DFT results

| crystal | symmetry | system | theory | remark | result |
|---|---|---|---|---|---|
| CoCuAl5 | Cm | +1% biaxial strain in the (010) plane, other dimensions held | PET-OMat-S (machine-learned potential) | - | elastic strain energy 1.841 meV atom⁻¹; ⟨σ∥⟩ (tension positive) 1.980 GPa |
| gamma-TiH | P42/mmc, #131 | - | PBE+rVV10L | - | cell volume per atom 9.9 Å^3/atom |
| rhombohedral Sb | - | -1.2% biaxial strain in the (0001) plane | PBE+D3 | doubtful: the k-mesh, or the interpolation on it, may be too coarse | density of states within about 0.2 eV of the Fermi energy 0.091 states/eV per atom |
| TaBiSe4 | Cm, #8 | -1% biaxial strain in the (100) plane | PBE+D3(BJ) | - | cell volume per atom 24.7 Å^3/atom |
| SnK2F4 | I4/mmm, #139 | - | MACE-MPA-0 (machine-learned potential) | without LO-TO splitting | highest phonon wavenumber at q = 0 (without LO–TO splitting) 312 cm-1 |
| Ga2CuAgSe4 | I-4, #82 | - | DFT (PBEsol) | - | cell parameter a 5.738 Å; unit cell dimension c 11.21 Å; density ρ 5.641 g/cc; average nearest-neighbour interatomic distance 2.435 Å; shortest Ga nearest-neighbour distance 2.438 Å; maximum distance from Ga to its first-shell neighbors 2.451 Å |
| Al2In4P3As3 | P3m1, #156 | - | DFT (PBE) | - | directionally averaged hole effective mass (harmonic mean) 0.120 m₀; polycrystalline shear modulus in the Voigt-Reuss-Hill approximation 31.49 GPa; polycrystalline Young's modulus (Hill) 80.32 GPa; c11 104.4 GPa; c12 41.33 GPa |
| Sr2HfPbO6 | Pmm2 | on the lattice of Sr2HfTiO6 | DFT (PBEsol) | - | average nearest-neighbour interatomic distance 2.124 Å; avg. NN distance at the Pb site (6 neighbors) 2.029 Å |
| Hf2SnO6 | C2 | - | PET-OMat-S (machine-learned potential) | - | cell volume per atom 23.8 Å^3/atom |
| Mo2SSe2Te | P3m1 | +1.5% biaxial strain in the (0001) plane, other dimensions held | DFT (r2SCAN) | - | computed lowest direct bandgap 1.373 eV |
| MoHfCN | P3m1, #156 | -1.2% biaxial strain in the (0001) plane | MACE-MPA-0 (machine-learned potential) | - | elastic strain energy 4.869 meV atom⁻¹; ⟨σ∥⟩ (tension positive) -5.821 GPa |
| ZnCdMgO3 | P3m1, #156 | -0.75% uniaxial strain along [1-100] | PBE+D3(BJ) | - | cell volume per atom 10.9 Å^3/atom |